DFT results

Compound & Space group & System & Functional & Calculated direct band gap [eV] \\
\hline
Ba8As4OH2 & I4/mmm & +0.5% strain applied along the [001] axis & DFT-PBE & 0.763 \\
Sn2ZrBa3O9 & P4/mmm & under 4 GPa pressure & DFT-PBEsol & 2.013 \\